DFT results

Formula & Space group & System & Method & Remark & dNN(Sb) at the dislocation core, q = +1 [Å] & Löwdin atomic charge of Sb at the dislocation core (defect charge state +1) [e] & Distance of the lowest-energy site from the dislocation core centre, charge state +1 [Å] & Percentage excess in Voronoi volume, in the pristine core, at its preferred site in charge state +1 [%] \\
\hline
Ge & Fd-3m & Sb on Ge's site at the Lomer edge dislocation, Burgers vector 1/2⟨110⟩, line along ⟨110⟩, glide plane (001), core structure: 5/7 ring, one defect per 16.1 Å of line & r2SCAN & the crystal between the cell's cores is strongly sheared & 2.71 & 0.28 & 2.8 & 22.3 \\